compound, space group, system, measured, method, E_form [eV per atom]
NiSi, P63/mmc, started as NiAs type, NiSi (Pnma): formation enthalpy -86.1 kJ/mol (298 K), BLYP, -0.25